Simulation summary

HSE gives Sb–Se glass (22 at.% Sb and 78 at.% Se) (remark: a learned potential made the glass; the network and its density may be an artifact of the potential) a calculated gap without tail states of 1.984 eV. r2SCAN + SOC predicts that tetragonal intermetallic Pt<sub>2</sub>NiAl (space group I4/mmm) has a magnetic anisotropy constant of 1.24 MJ/m³, a magnetic anisotropy energy of 0.42 meV per magnetic atom, a magnetic anisotropy field of 15 T, a magnetic hardness parameter of 6.02 and a bound on the energy product of 9 kJ/m³. r²SCAN predicts that orthorhombic strontium iridium boride Sr<sub>2</sub>IrB<sub>10</sub> (space group Pbam) has a field gradient Vzz (Ir) of -28.2 ×10²¹ V/m² and a field gradient's asymmetry (Ir) of 0.69. r²SCAN gives orthorhombic intermetallic Zr<sub>2</sub>AuZn (space group Amm2) a field gradient Vzz (Au) of 35.0 ×10²¹ V/m², a field gradient's asymmetry (Au) of 0.18, a quadrupole coupling size (Au) of 463 MHz and a highest NQR line (Au) of 233 MHz. r²SCAN predicts that a neutral Mn vacancy in WMn2B4 (space group Immm) (Mn-rich) (remark: ends as W on Mn's site beside a vacancy of W) has a defect formation energy of 0.89 eV. r2SCAN+rVV10 with HSE06 band edges predicts that I-42d AgInS2(101) on I-42d ZnSnAs2(101), fit 2 (remark: this method missed its lab check) has a valence offset (film less substrate) of -0.64 eV and a conduction offset (film less substrate) of 0.17 eV. HSE06 + SOC predicts that tetragonal Ba<sub>4</sub>BiSbO (space group I4mm) has a undoped Seebeck coefficient (a, 300 K) of 43 μV/K and a undoped Seebeck coefficient (c, 300 K) of -562 μV/K. r²SCAN predicts that monoclinic intermetallic Rh<sub>2</sub>AuZn<sub>8</sub> (space group C2/m) has a field gradient Vzz (Au) of -10.0 ×10²¹ V/m², a field gradient's asymmetry (Au) of 0.30, a quadrupole coupling size (Au) of 132 MHz and a highest NQR line (Au) of 67.1 MHz. r²SCAN predicts that Sr4SnP (space group P4/mmm) has a field gradient's asymmetry (Sr) of 0.65, a field gradient Vzz (Sn) of 0.34 ×10²¹ V/m² and a field gradient's asymmetry (Sn) of 0.15. r²SCAN predicts that Os-189 Moessbauer spectrometry of orthorhombic intermetallic Pr<sub>3</sub>Os (space group Pnma) has a quadrupole coupling (Os) of 9.75 mm/s, a field gradient Vzz (Os) of 13.7 ×10²¹ V/m² and a field gradient's asymmetry (Os) of 0.69. r²SCAN gives orthorhombic beryllium tin nitride BeSnN<sub>2</sub> (space group Pna2<sub>1</sub>) (remark: signs depend on the cell's orientation) a second-harmonic coefficient (d33) of -0.27 pm/V. r2SCAN+rVV10 predicts that orthorhombic LaSbTe (space group Pnma) has a field gradient's asymmetry (Te) of 0.21. r2SCAN + SOC predicts that tetragonal intermetallic ScV<sub>4</sub>Ru<sub>5</sub> (space group P4/mmm) has a magnetic anisotropy constant of 0.074 MJ/m³ and a magnetic anisotropy energy of 0.016 meV per magnetic atom. r²SCAN gives tetragonal intermetallic IrCuIn<sub>4</sub> (space group P4/mmm) a field gradient Vzz (Ir) of -1.33 ×10²¹ V/m², a field gradient's asymmetry (Ir) of 0.00, a quadrupole coupling size (Ir) of 26.2 MHz and a highest NQR line (Ir) of 13.1 MHz. r²SCAN predicts that glassy Ni–Ta (51 at.% Ni and 49 at.% Ta) (remark: a learned potential made the glass) has a Young's modulus of 129.401 GPa. r2SCAN + SOC predicts that monoclinic nickel platinum silicide Ni<sub>8</sub>Pt<sub>2</sub>Si (space group C2/m) has an orbital moments (spins along [0.66 0 1], Pt) of 0.066 μB and an orbital moments (spins along [−0.21 0 1], Pt) of 0.080 μB.